crystal, space group, system, method, remark, result
aluminium, Fm-3m, "open [11-2] step on the (111) surface, no reconstruction, monolayer-high", RPBE on rescaled PBEsol geometries, the same calculation in r2SCAN+rVV10 missed its lab check, line energy of an isolated step (extrapolated from terraces 5.7 to 14.2 Å wide) 80.1 meV/Å
Mo, Im-3m, "step along [-111] on the (211) surface, unreconstructed, one layer high", RPBE on rescaled PBEsol geometries, "the same calculation in r2SCAN+rVV10 missed its lab check; depends on the convention for the terraces' area, here their perpendicular projection", line energy of an isolated step (extrapolated from terraces 6.6 to 15.5 Å wide) 65.4 meV/Å